crystal & method & remark & segregation energy, E_seg, with respect to the most stable bulk site in Ir (negative for attraction) [eV] \\
\hline
hafnium diffusion along the Σ5 (210)[001] symmetric tilt grain boundary in fcc iridium & RPBE & the same calculation in r2SCAN missed its lab check & -0.81 \\